Computed values

Within r2SCAN+rVV10, a (1 0 1) slab of Cu2NaAsS4 in I-42m, No. 121 (remark: may be polar) is found to have an E_surf of 0.54 J/m^2. Within r2SCAN, a (1 1 1) slab of Al2CaS4 in Pnma, No. 62 is found to have an E_surf of 0.65 J/m^2.